Computed values

| Compound | Space group | System | Functional | Remark | Result |
|---|---|---|---|---|---|
| dissociative (e,2e) ionization of gas-phase InH3(NH3) to NH3⁺ and neutral InH3 | - | - | ωB97M-V//ωB97X-D3(BJ) | not checked against measurements | thermochemical threshold energy at 0 K 10.83 eV |
| [CuI(H2O)4]+ in water | - | square pyramidal, doublet | B3LYP-D4/C-PCM with 12 explicit outer waters | - | mean bond length from Cu to I 2.679 Å; mean bond length from Cu to water 2.079 Å; number of hydrogen bonds donated to the outer waters 8; number of hydrogen bonds accepted from the outer waters 2 |
| free-standing (201) slab of antipolar orthorhombic (Pbca) ZrO2 with 8 cation layers | - | indexed on a 10.1 × 5.3 × 5.1 Å cell, with 3 H2O taken up on each face per 75 Å² cell | PBEsol on r2SCAN+rVV10 geometries | the same calculation in r2SCAN+rVV10 missed its lab check | surface energy (mean of both faces, relative to the crystal and free H2O at 0 K) 0.43 J/m²; energy change from the bare film (per H2O taken up, negative if favorable) -1.589 eV |
| ruthenium metal | P63/mmc, hexagonal | O atom adsorption on the (0001) surface, unreconstructed, with the B step (close-packed, with a triangular microfacet), on the vicinal (01-19) surface with terraces 10.5 Å wide on average, between A and B steps in turn, one O per 8.1 Å of step, with O at the step, bonded to 2 Ru of the step's edge | r2SCAN+rVV10 on rescaled PBEsol geometries | not checked against measurements | energy relative to its best terrace site -0.08 eV |
| hydrogen-passivated Ge(100)-2×1 surface with one hydrogen atom on each dimer atom | - | etch step (*Ge)GeF3 + HF(g) + HF(g) → *GeH + GeF4(g) + HF(g) (HF breaking the last Ge-Ge back bond, with a second HF as the proton's relay; once the site has reacted with 2 HF), 1.28 nm² cell | rev-vdW-DF2//r2SCAN+rVV10 | not checked against measurements | co-adsorption energy of both molecules before reaction (negative if bound) -0.76 eV; reaction energy (from the separated reactants to the separated products, at the best site found) 0.58 eV |
| 4H-carborundum | - | substitutional Te impurity at the C site (Te_C), 4H polytype, quasi-cubic (k) C site, charge +2, no free-carrier scattering, 1e20 defects/cm³ | PBEsol (partly with r2SCAN force constants) + T-matrix and Boltzmann transport | the same calculation in r2SCAN missed its lab check on dopants that give free carriers; the defect's scattering is probably a little low; from a small supercell, whose images affect the defect strongly | lattice thermal conductivity at 300 K (perpendicular to c) 137 W/(m K); lattice thermal conductivity at 300 K (along c) 122 W/(m K) |
| aqueous cleavage of the Si-O bond of Si(OH)3-OAs(OH)2 (a cluster model of arsenic-doped oxide) by F⁻ | - | 3 further explicit waters, etchant at 1 mol/L, associative path | ωB97M-V/SMD//B3LYP-D4 | this method missed its lab check | gas-phase electronic part of the Gibbs energy barrier at 25 °C -132.6 kJ/mol; continuum solvation part of the Gibbs energy barrier at 25 °C 97.5 kJ/mol; zero-point part of the Gibbs energy barrier at 25 °C 15.6 kJ/mol; thermal enthalpy part of the Gibbs energy barrier at 25 °C -5.1 kJ/mol; entropic (-TΔS) part of the Gibbs energy barrier at 25 °C 67.0 kJ/mol |
| gaseous SiF2(OMe)⁺ | - | singlet, cation of: difluoro(methoxo)silicon | ωB97X-D3(BJ) | - | Hirshfeld charge on the Si atom 1.02 e; Hirshfeld charge on each F atom -0.08 e; Hirshfeld charge on the methoxo ligand 0.14 e |
| amorphous InGaZnO4 with a low mass density of 5.53 g cm⁻³ | - | O atom (bonded to 1 In, 1 Ga and 1 Zn; 2.99 Å from the defect) at interstitial H (charge -1; as a hydroxyl; nearest metals Zn at 2.5 Å, Ga at 2.6 Å, In at 2.7 Å, Zn at 2.8 Å and Ga at 3.0 Å) | LAK on r2SCAN geometries | such values missed their lab check; a learned potential made the glass; the structure isn't a minimum in HSE06; metals trap two of the electrons, and in HSE06 such forms are almost never as stable as charge +1; includes a lasting rearrangement of the glass | quadrupole coupling C_Q of ¹⁷O 4.06 MHz |
| first transition state in the aqueous cleavage of the Si-As bond of Si(OH)3-AsH2 (a cluster model of arsenic-doped silicon) by HF2⁻ | - | 3 further explicit waters, etchant at 1 mol/L, associative path; at this point: Si-F forms | ωB97M-V/SMD//B3LYP-D4 | - | Si-As Wiberg bond order (bond to the leaving group) 0.91; intrinsic atomic orbital charge on the central Si 1.60 e; intrinsic atomic orbital charge on the leaving As -0.12 e; Si-F Wiberg bond order (forming bond) 0.14 |
| wurtzite GaN containing 50 at.% indium relative to total cations | - | stress-free, one quasi-random Ga24In24N48 cell | LDA | not checked against measurements | electromechanical coupling kt² 3.2 % |
| gaseous TiCl2I | - | name: dichloroiodotitanium | ωB97M-V//ωB97X-D3(BJ) | - | Ti 3d share of the extra electron's orbital in the relaxed anion 84 %; I 5p share of the extra electron's orbital in the relaxed anion 7 %; share of the extra electron's orbital in the relaxed anion that lies outside the free atoms' occupied shells 6 %; root-mean-square radius of the extra electron's orbital in the relaxed anion 1.3 Å |